Calculations on orthorhombic Ca2SrTi3O9 [#65] (external pressure of 4 GPa) with r2SCAN yield an atomic volume of 11.4 Å3/atom.
With SevenNet-0 (machine-learned potential), we obtain for cubic IrIn6Si2O8 [#225] a ΔHf of -1.62 eV atom⁻¹.
With PBE, we obtain for a nanosheet of GaSe (gallium(II) selenide) (in-plane strain: +0.8%, biaxial) an energy difference ΔE with respect to the unstrained lattice of 1.093 meV atom⁻¹ and an avg. in-plane σ2D (tension > 0) of 0.678 N/m.
With r2SCAN, we obtain for monoclinic Ti5Nb2NiSi8 [#6] an atomic volume of 14.8 Å3/atom.